Calculated properties

With r²SCAN, we obtain for orthorhombic Mn$_2$SrGe (Pna2$_1$, orthorhombic) a magnetization M of 0.06 Bohr magnetons per atom.